Boltzmann equation in the hybrid HSE06 run on CrSnAsO₆ (P4₂nm) finished: wave-like tunneling fraction of κL at room temperature from the Boltzmann transport equation with HSE06 = 1.06 %, average phonon linewidth-to-frequency ratio at room temperature from the Boltzmann transport equation with HSE06 = 0.72 %
Boltzmann equation in the hybrid HSE06 run on pyrochlore Y2Ge2O7 (Fd-3m) finished: wave-like tunneling fraction of κL at room temperature from the Boltzmann transport equation with HSE06 = 9.66 %, ratio of largest to smallest principal lattice thermal conductivity at room temperature from the phonon Boltzmann equation at the HSE06 level = 1.00, lowest principal lattice thermal conductivity κ_lat at room temperature with the HSE06 hybrid functional = 6.33 W/(m·K), average phonon linewidth-to-frequency ratio at room temperature from the Boltzmann transport equation with HSE06 = 2.48 %, orientationally averaged κph at room temperature from the BTE with HSE06 force constants = 6.33 W/(m·K)
Boltzmann equation in the hybrid HSE06 run on GdCu₂O₄ (C2/c) finished: wave-like tunneling fraction of κL at room temperature from the Boltzmann transport equation with HSE06 = 2.06 %, average phonon linewidth-to-frequency ratio at room temperature from the Boltzmann transport equation with HSE06 = 1.05 %
Boltzmann equation in the hybrid HSE06 run on dolomite-type SrSn(BO₃)₂ finished: wave-like tunneling fraction of κL at room temperature from the Boltzmann transport equation with HSE06 = 2.81 %, ratio of largest to smallest principal lattice thermal conductivity at room temperature from the phonon Boltzmann equation at the HSE06 level = 1.66, lowest principal lattice thermal conductivity κ_lat at room temperature with the HSE06 hybrid functional = 5.39 W/(m·K), average phonon linewidth-to-frequency ratio at room temperature from the Boltzmann transport equation with HSE06 = 1.39 %, orientationally averaged κph at room temperature from the BTE with HSE06 force constants = 7.76 W/(m·K)
Boltzmann equation in the hybrid HSE06 run on LaBO3 (Pnma) finished: wave-like tunneling fraction of κL at room temperature from the Boltzmann transport equation with HSE06 = 10.34 %, ratio of largest to smallest principal lattice thermal conductivity at room temperature from the phonon Boltzmann equation at the HSE06 level = 1.05, min. principal κL (300 K, BTE, HSE06) = 3.17 W/(m·K), average phonon linewidth-to-frequency ratio at room temperature from the Boltzmann transport equation with HSE06 = 2.90 %, average lattice thermal conductivity at room temperature (HSE06) = 3.3 W/(m·K)
Boltzmann equation in the hybrid HSE06 run on Al4GeO7 (Pmn21) finished: wave-like tunneling fraction of κL at room temperature from the Boltzmann transport equation with HSE06 = 5.24 %, ratio of largest to smallest principal lattice thermal conductivity at room temperature from the phonon Boltzmann equation at the HSE06 level = 1.45, lowest principal lattice thermal conductivity κ_lat at room temperature with the HSE06 hybrid functional = 6.32 W/(m·K), average phonon linewidth-to-frequency ratio at room temperature from the Boltzmann transport equation with HSE06 = 1.11 %, orientationally averaged κph at room temperature from the BTE with HSE06 force constants = 7.88 W/(m·K)
Boltzmann equation in the hybrid HSE06 run on CoAl₃O₆ (R3) finished: wave-like tunneling fraction of κL at room temperature from the Boltzmann transport equation with HSE06 = 0.75 %, ratio of largest to smallest principal lattice thermal conductivity at room temperature from the phonon Boltzmann equation at the HSE06 level = 1.07, min. principal κL (300 K, BTE, HSE06) = 35.65 W/(m·K), average phonon linewidth-to-frequency ratio at room temperature from the Boltzmann transport equation with HSE06 = 0.59 %, average lattice thermal conductivity at room temperature (HSE06) = 36.5 W/(m·K)
Boltzmann equation in the hybrid HSE06 run on BaHgO2 (R-3m) finished: wave-like tunneling fraction of κL at room temperature from the Boltzmann transport equation with HSE06 = 1.81 %, ratio of largest to smallest principal lattice thermal conductivity at room temperature from the phonon Boltzmann equation at the HSE06 level = 1.74, min. principal κL (300 K, BTE, HSE06) = 5.68 W/(m·K), HSE06 average phonon linewidth-to-frequency ratio at room temperature = 3.8 %, average lattice thermal conductivity at room temperature (HSE06) = 7.08 W/(m·K)